r²SCAN run on Ge (space group Fd-3m), ordered alloy with Si on 1 of 32 Ge sites, neutral Ge31Si cell of symmetry I-43m, in tension along [111], other stresses relaxed finished: separation of the neighboring germanium atoms pulled apart most under tensile loading to 0% strain = 2.462 angstrom, separation of the neighboring germanium atoms pulled apart most under tensile loading to 1% strain = 2.478 angstrom, separation of the neighboring germanium atoms pulled apart most under tensile loading to 2.5% strain = 2.504 angstrom, separation of the neighboring germanium atoms pulled apart most under tensile loading to 5% strain = 2.549 angstrom, separation of the neighboring germanium atoms pulled apart most under tensile loading to 7.5% strain = 2.599 angstrom, separation of the neighboring germanium atoms pulled apart most under tensile loading to 10% strain = 2.655 angstrom